| Formula | Symmetry | Theory | Remark | Result |
|---|---|---|---|---|
| ordered Hg0.5Cd0.5S | R3m, rhombohedral | DFT-PBEsol | doubtful: the gap is so narrow that the bands may be crossed or inverted | calculated smallest direct gap 0.099 eV |
| Mn3ZnGe2 | P6/mmm, hexagonal | SevenNet-0 (machine-learned potential) | - | shear modulus (Hill average) 33.25 GPa; Young's modulus (Hill average) 86.35 GPa; elastic constant C11 76.07 GPa; elastic constant C12 43.15 GPa; elastic constant C13 65.38 GPa; elastic constant C33 249.8 GPa |